{"formula": "Ga4CaSrO8", "sg": "Imm2", "xc": "r2SCAN", "⟨V_Bader⟩(Sr) [Å^3]": 16.3, "⟨V_Bader⟩(Ca) [Å^3]": 14.6, "⟨V_Bader⟩(Ga) [Å^3]": 9.0, "⟨V_Bader⟩(O) [Å^3]": 15.9}
{"formula": "TbO(OH)", "sg": "P21/m", "xc": "r2SCAN", "ratio of bulk modulus to shear modulus": 1.99, "longitudinal speed of sound [km s⁻¹]": 5.26, "sound velocity vT (shear mode) [km s⁻¹]": 2.89, "average sound velocity [km s⁻¹]": 3.22, "θ_Debye [K]": 428, "κph,min [W/mK]": 1.2}